| formula | symmetry | case | functional | remark | result |
|---|---|---|---|---|---|
| LaRhP | I41md | - | DFT-HSE06 | - | volume 20 Å³ per atom |
| monoclinic C13H11Br2N2Sb | Cm, no. 8 | (001) biaxial strain, ε_∥ = +2%, ε_⊥ = 0 | DD-r2SCANH | - | calculated band gap 4.3 eV |
| Sr2InBi5 | Cmmm | - | HISS | doubtful: it relaxed to a cell whose proportions differ from the given one's by over 8% | density of states within about 0.2 eV of the Fermi level 0.399 states/eV per atom |
| trigonal InYAl2N4 | P3m1, no. 156 | (0001) in-plane biaxial strain of -1.5% | DFT-HSE06 | - | calculated band gap 2.4 eV |